DFT results

CoInPtZr in F-43m, cubic was studied in r²SCAN, where its number of electrons in occupied 5s states per In atom equals 1.2, its mean energy of the filled indium 5s states measured from the Fermi level equals -6.93 eV, its number of electrons in occupied 5p states per In atom equals 2.6 and its mean energy of the filled indium 5p states measured from the Fermi level equals -3.55 eV.